Simulation summary

1. Ag3AuIn2 (space group Cmmm): r2SCAN meta-GGA formation energy -0.1 eV/atom
2. Sn₂CeLiBr₈ (space group P2/m, monoclinic): r2SCAN+U formation energy -1.4 eV/atom
3. Cr₂AlTlO₈ (space group C2/m, monoclinic): r2SCAN meta-GGA formation energy -2.0 eV/atom
4. Ga₄InSb₅ (space group R3m, rhombohedral): r2SCAN+rVV10 formation energy -0.2 eV/atom
5. ZrHfP (space group Pnma, orthorhombic): r2SCAN meta-GGA formation energy -1.1 eV/atom
6. Tm3Fe2Ge3 (space group Cmcm): r2SCAN meta-GGA formation energy -0.7 eV/atom
7. IrCoW₂ (space group P4/mmm, tetragonal): r2SCAN meta-GGA formation energy -0.1 eV/atom
8. Ni₉CoV₂ (space group P4/mmm, tetragonal): r2SCAN meta-GGA formation energy -0.1 eV/atom
9. PdTi₆Ge₂ (space group P6̄2m, hexagonal): r2SCAN meta-GGA formation energy -0.5 eV/atom
10. BaB₂Se₄ (space group I4/m, tetragonal): r2SCAN meta-GGA formation energy -0.8 eV/atom
11. Al₂ZnCuY (space group I4mm, tetragonal): r2SCAN meta-GGA formation energy -0.5 eV/atom
12. YRh3Si2 (space group P6/mmm): r2SCAN meta-GGA formation energy -1.1 eV/atom
13. PuK₂RbF₆ (space group P2₁/c, monoclinic): r2SCAN+U formation energy -3.4 eV/atom
14. AmOS (space group Cmce): r2SCAN meta-GGA formation energy -2.4 eV/atom
15. AmLi₄As₂ (space group R3̄m, rhombohedral): r2SCAN meta-GGA formation energy -0.9 eV/atom
16. PaY₃Li₄Se₈ (space group R3̄m, rhombohedral): r2SCAN meta-GGA formation energy -1.8 eV/atom
17. PdHgCsF₅ (space group Imma, orthorhombic): r2SCAN meta-GGA formation energy -1.9 eV/atom
18. Cs4U3NpS12 (space group Im-3m): r2SCAN+rVV10 formation energy -1.6 eV/atom
19. Ba3Au4Al2 (space group C2/m): r2SCAN meta-GGA formation energy -0.7 eV/atom
20. Ag₅PtSr₆ (space group Cmmm, orthorhombic): r2SCAN meta-GGA formation energy -0.3 eV/atom
21. AuCuNi₂ (space group I4̄m2, tetragonal): r2SCAN meta-GGA formation energy 0.1 eV/atom
22. SnTi₄C₂S (space group P6̄m2, hexagonal): r2SCAN meta-GGA formation energy -1.1 eV/atom
23. BaMn₂CmO₅ (space group P4/mmm, tetragonal): r2SCAN+U formation energy -2.8 eV/atom
24. C₂H₄N₄S (space group P2₁/c, monoclinic): r2SCAN+rVV10 formation energy -0.1 eV/atom
25. AuCoSe₂ (space group R3̄m, rhombohedral): r2SCAN meta-GGA formation energy -0.3 eV/atom
26. Sc2MnGaC (space group P4/mmm): r2SCAN meta-GGA formation energy -0.6 eV/atom
27. NpPb₂TlBr₈ (space group P2/m, monoclinic): r2SCAN+rVV10 formation energy -1.3 eV/atom
28. C₄H₁₆Ga₂MnN₄S₄ (space group C2/c, monoclinic): r2SCAN+rVV10 formation energy -0.4 eV/atom
29. InSc₂C (space group R3̄m, rhombohedral): r2SCAN meta-GGA formation energy -0.7 eV/atom
30. AlFe₆Ge (space group P6̄m2, hexagonal): r2SCAN meta-GGA formation energy -0.1 eV/atom
31. PuLi₂Cs₂O₄ (space group C2/m, monoclinic): r2SCAN meta-GGA formation energy -2.3 eV/atom
32. Ag₂MgY₃ (space group P4/mmm, tetragonal): r2SCAN meta-GGA formation energy -0.2 eV/atom